α-cristobalite SiO2(101) with 4.9 single silanols per nm², surface O atom (bonded to H, and to Xe of the adsorbate; accepting an H bond from O, donating an H bond to O; 1.4 Å above the adsorbate-free surface's top heavy atom) beside reacted XeF2 (split into FHOXe (with OH from the slab, with no bond to the surface) and F (on Si)), coverage 0.61 per nm² by HSE06 ΔSCF on r2SCAN+rVV10 geometries (remark: its lab check passed, but had no case like this; other products may be lower) => oxygen 1s ionisation energy referred to the adsorbate-free surface's vacuum level after calibration against a single measured line 537.48 eV, O 1s chemical shift referenced to the substrate's own O 1s line -0.47 eV